We ran DFT (r2SCAN) on MgCrFeO₄ (#15) and found that its net magnetization is 0.0 μB per atom. When PdPtNi₆ (#123) is calculated with WC, the density of electronic states g(E) within roughly 0.2 eV on either side of the Fermi level is 1.564 states/eV per atom, the spin polarization near E_F is -70.90 % and the largest atomic spin magnetic moment is 0.732 Bohr magnetons. When In₂TeSe (#8) (+1.12% [001]/[010] shear strain) is calculated with DFT (LDA) (remark: doubtful: the gap is so narrow that the bands may be crossed or inverted), the calculated E_gap is 0.1 eV. When fcc Pd (under 20 GPa) is calculated with LAK, the calculated E_gap is 0.0 eV. Experimentally, Pd (Fm-3m) at ambient pressure has a band gap of 0 eV (a metal, no gap).